Simulation summary

Formula  Case  Theory  Result
second transition state in the aqueous cleavage of the Si-N bond of Si(OH)2F-NHSiH3 (a cluster model of silicon nitride) by HF with H3O⁺  3 further explicit waters, etchant at 1 mol/L, its parts already together, associative path; at this point: Si-N breaks  B3LYP-D4/C-PCM  Si(central)–N(leaving) bond length 2.728 Å; magnitude of the imaginary frequency ν‡ 48 cm^-1
first intermediate on the aqueous Si–N cleavage pathway for H₃PO₄-assisted water attack on the silicon nitride cluster Si(NHSiH₃)₂(NH₂)-NHSiH₃  3 further explicit waters, etchant at 1 mol/L, associative path; at this point: adduct  B3LYP-D4/C-PCM  Si(central)–N(leaving) bond length 1.773 Å; new-bond length d(Si–O) 1.873 Å; angle between the newly formed bond and the leaving-group bond 90 °
the fourth transition state in the aqueous cleavage of the Si-N bond of Si(OH)2F-NHSiH3 (a cluster model of silicon nitride) by OH⁻  3 further explicit waters, etchant at 1 mol/L, associative path; at this point: Si-N breaks  B3LYP-D4/C-PCM  Si(central)–N(leaving) bond length 2.333 Å; magnitude of the imaginary frequency ν‡ 168 cm^-1
intermediate in the aqueous cleavage of the Si-N bond of Si(OH)3-NHCH3 (a cluster model of SiCN) by HF with H3O⁺  3 further explicit waters, etchant at 1 mol/L, its parts already together, associative path; at this point: adduct  B3LYP-D4/C-PCM  Si(central)–N(leaving) bond length 1.956 Å; new-bond length d(Si–F) 1.705 Å; angle between the newly formed bond and the leaving-group bond 179 °
third transition state in the aqueous cleavage of the Si-N bond of SiF2-NH in the ring SiF2NH(SiH2NH)2 (a cluster model of silicon nitride) by HF2⁻  3 further explicit waters, etchant at 1 mol/L, associative path; at this point: Si-N breaks and H transfer  B3LYP-D4/C-PCM  Si(central)–N(leaving) bond length 2.594 Å; magnitude of the imaginary frequency ν‡ 105 cm^-1
the gas-phase reaction SiCl(CH3)3 + Si(NH2)(OSiH3)3 → Si(CH3)3(NHSi(OSiH3)3) + HCl  second reactant: a molecular model of an amino group on oxide; surface modeled: silicon oxynitride  ωB97X-D3(BJ)  d(Si–N) of the new bond in the first product 1.75 Å; Mayer bond order between the newly bonded Si and N atoms in the first product 1.01; Hirshfeld partial charge on Si at the reaction center of the first product 0.43 e; new H–Cl bond length in the second product 1.28 Å; BO_Mayer(H–Cl) of the new bond in product 2 0.99
third transition state in the aqueous cleavage of the Si-N bond of SiH2(NH2)-NHSiH3 (a cluster model of hydrogen-rich nitride or polysilazane) by acid hydrolysis with H3O⁺  3 further explicit waters, etchant at 1 mol/L, associative path; at this point: H transfer  B3LYP-D4/C-PCM  Si(central)–N(leaving) bond length 1.807 Å; magnitude of the imaginary frequency ν‡ 885 cm^-1
third saddle point on the path by which the OH⁻ anion cleaves the Si–N bond of the silicon nitride model compound Si(NHSiH₃)₂(OH)-NHSiH₃ in water  3 further explicit waters, etchant at 1 mol/L, associative path; at this point: Si-N breaks  B3LYP-D4/C-PCM  Si(central)–N(leaving) bond length 2.342 Å; magnitude of the imaginary frequency ν‡ 84 cm^-1
second transition state in the aqueous cleavage of the Si-N bond of SiF3-NHSiH3 (a cluster model of silicon nitride) by HF with H3O⁺  3 further explicit waters, etchant at 1 mol/L, its parts already together, associative path; at this point: H transfer  B3LYP-D4/C-PCM  Si(central)–N(leaving) bond length 1.782 Å; magnitude of the imaginary frequency ν‡ 888 cm^-1
first transition state in the aqueous cleavage of the Si-N bond of SiF3-NHSiH3 (a cluster model of silicon nitride) by F⁻ with NH4⁺  3 further explicit waters, etchant at 1 mol/L, its parts already together, associative path; at this point: Si-F forms  B3LYP-D4/C-PCM  Si(central)–N(leaving) bond length 1.664 Å; magnitude of the imaginary frequency ν‡ 35 cm^-1; internuclear distance of the nascent Si–F bond 2.973 Å; forming bond–leaving group bond angle 67 °
first intermediate in the aqueous cleavage of the Si-N bond of Si(NH2)3-NHSiH3 (a cluster model of silicon nitride) by HF with acetic acid  3 further explicit waters, etchant at 1 mol/L, its parts already together, associative path; at this point: adduct  B3LYP-D4/C-PCM  Si(central)–N(leaving) bond length 1.760 Å; new-bond length d(Si–F) 1.751 Å; angle between the newly formed bond and the leaving-group bond 90 °
the fifth intermediate in the aqueous cleavage of the Si-N bond of Si(NH2)2F-NHSiH3 (a cluster model of silicon nitride) by HF2⁻  4 further explicit waters, etchant at 1 mol/L, associative path; at this point: adduct  B3LYP-D4/C-PCM  Si(central)–N(leaving) bond length 2.047 Å